First-principles data

compound & system & method & remark & O 1s binding energy minus its mean inside the amorphous SiO$_2$ on the top side of the channel [eV] & O 1s ΔBE (initial-state part, ref. mean BE inside a-SiO$_2$ on the top side of the channel) [eV] & O 1s BE shift due to final-state effects, relative to the average line inside the amorphous SiO$_2$ layer on the upper side of the channel [eV] \\
\hline
HfO2/SiO2 on Si(110) & O atom (bonded to 1 Si at 1.60 Å and 1 Hf at 1.95 Å with an angle of 172°; 1.6 Å into the amorphous HfO2 from the SiO2/HfO2 interface nearest the channel's lower face) in a stack & PBEsol ΔSCF on HSE06 geometries & atoms' shifts narrowly missed their lab check; one small model of the interface; includes this model's interface dipole & -1.20 & -0.62 & -0.58 \\